{"compound": "step from cyclo[CH₂CH₂CHCHCH₂CHCHCH]* and O* (initial state) to cyclo[CH₂CHCHCH₂CHCHCHCH]* and OH* (final state) on the Rh(100) facet", "method": "non-spin-polarized r2SCAN+rVV10//rev-vdW-DF2 in VASP", "remark": "the same calculation in rev-vdW-DF2 missed its lab check; these minima needn't be the lowest", "Ea (forward, from the last local minimum before the TS) [eV]": 0.947, "reverse activation barrier from the local minimum immediately after the transition state [eV]": 1.271}